Simulation summary

1. amorphous SiO₂ surface bearing 4.1 OH groups per nm², reaction [C2H2N3]* + Ru(EtCp)2 → EtCp* + [C2H2N3]Ru(EtCp) (Ru(EtCp)2 = bis(ethylcyclopentadienyl)ruthenium) at a full inhibitor layer of 1,2,4-triazole (bound by triazole + OH* → C2H2N3* + H2O; 3.4 per nm²), less one molecule per cell,, A = 1.45 nm², P = 10 Pa: transition-state theory on optB88-vdW//r²SCAN+rVV10 (remark: not checked against measurements; a higher saddle may lie on the way; from a constrained structure, not a true saddle; one patch of a glass that a learned potential made; the slab has a lower form; with estimated vibrations) decadic logarithm of the rate coefficient in s⁻¹ for reaction out of the adsorbed state at 250 °C -23.4
2. TiN (100), bare, reaction [C6H6N]* + MoCl5 → Cl* + [C6H6N]MoCl4 at a full inhibitor layer of aniline (bound by aniline → C6H6N* + ½ H2; 4.5 per nm²), A = 1.78 nm², P = 10 Pa: transition-state theory on optB88-vdW//r²SCAN+rVV10 (remark: not checked against measurements; from a constrained structure, not a true saddle; its electronic state is in doubt; other bonds change too; the adsorbed precursor is ionized, so this holds only at about one per cell; the top may be a constrained point on the way into the layer; with estimated vibrations) decadic logarithm of the rate coefficient in s⁻¹ for reaction out of the adsorbed state at 400 °C -3.0
3. pristine Ru(0001), reaction [C6H17N2Si]* + Ta(NMe2)5 → NMe2* + [C6H17N2Si]Ta(NMe2)4* (Ta(NMe2)5 = pentakis(dimethylamido)tantalum) at a full inhibitor layer of bis(dimethylamino)dimethylsilane (bound by SiMe2(NMe2)2 → SiC6H17N2* + ½ H2; 1.9 per nm²), less one molecule per cell,, A = 1.57 nm², P = 10 Pa: transition-state theory on optB88-vdW//r²SCAN+rVV10 (remark: not checked against measurements; a structure isn't fully relaxed; from a constrained structure, not a true saddle; with estimated vibrations) decadic logarithm of the rate coefficient in s⁻¹ for reaction out of the adsorbed state at 250 °C -20.2
4. a-Si₃N₄ with 4.3 NH₂/nm² and 4.3 NH/nm², reaction [C2H3O2]* + Hf(MeCp)2Me(OMe) → Me* + [C2H3O2]Hf(MeCp)2(OMe) (Hf(MeCp)2Me(OMe) = methoxo(methyl)bis(methylcyclopentadienyl)hafnium) at a full inhibitor layer of acetic acid (bound by AcOH + NH2* → C2H3O2* + NH3; 4.3 per nm²), less one molecule per cell,, A = 1.16 nm², P = 10 Pa: transition-state theory on optB88-vdW//r²SCAN+rVV10 (remark: not checked against measurements; an unconfirmed saddle; its edge-sharing tetrahedra may be unusually reactive; one patch of a glass that a learned potential made; the slab has a lower form; with estimated vibrations) decadic logarithm of the rate coefficient in s⁻¹ for reaction out of the adsorbed state at 250 °C -12.3